Computed values

Calculations on TiCrIrZn [F-43m] with DFT (r2SCAN) yield a wavenumber of the lowest-lying optical phonon at the Brillouin zone centre (negative if imaginary) of 178.2 1/cm.
With SevenNet-0 (machine-learned potential), we obtain for Na2ThAg2Se4 [C2/m] a wavenumber of the lowest-lying optical phonon at the Brillouin zone centre (negative if imaginary) of 40.24 1/cm.
With DFT-PBEsol, we obtain for MgSc3Fe2 [P4/mmm] a wavenumber of the lowest-lying optical phonon at the Brillouin zone centre (negative if imaginary) of 88.93 1/cm.
With DFT (r2SCAN), we obtain for TiVN [P3m1] a wavenumber of the lowest-lying optical phonon at the Brillouin zone centre (negative if imaginary) of 199.8 1/cm.
Calculations on YMnFeSi2 [I-4m2] with PET-OMat-S (machine-learned potential) yield a wavenumber of the lowest-lying optical phonon at the Brillouin zone centre (negative if imaginary) of 166.5 1/cm.
Calculations on MnNi5 [P-62m] with PET-OMat-S (machine-learned potential) yield a wavenumber of the lowest-lying optical phonon at the Brillouin zone centre (negative if imaginary) of 141.1 1/cm.
Calculations on FeIr2Ni [I-4m2] with DFT-PBEsol yield a wavenumber of the lowest-lying optical phonon at the Brillouin zone centre (negative if imaginary) of 132.6 1/cm.
Calculations on Pd6Au2Ag [C2/m] with DFT-PBEsol yield a wavenumber of the lowest-lying optical phonon at the Brillouin zone centre (negative if imaginary) of 67.85 1/cm.
With EAM (force field), we obtain for Co2Pt4CuAl [Cm] a wavenumber of the lowest-lying optical phonon at the Brillouin zone centre (negative if imaginary) of 52.72 1/cm.
Calculations on Ba2YS3 [C2/m] with DFT-PBEsol yield a wavenumber of the lowest-lying optical phonon at the Brillouin zone centre (negative if imaginary) of 80.50 1/cm.
Calculations on Hf2Ta3Si4 [P21/c] with DFT-PBEsol yield a wavenumber of the lowest-lying optical phonon at the Brillouin zone centre (negative if imaginary) of 100.2 1/cm.
With PET-OMat-S (machine-learned potential), we obtain for ZrNiGe [P63mc] a wavenumber of the lowest-lying optical phonon at the Brillouin zone centre (negative if imaginary) of 133.4 1/cm.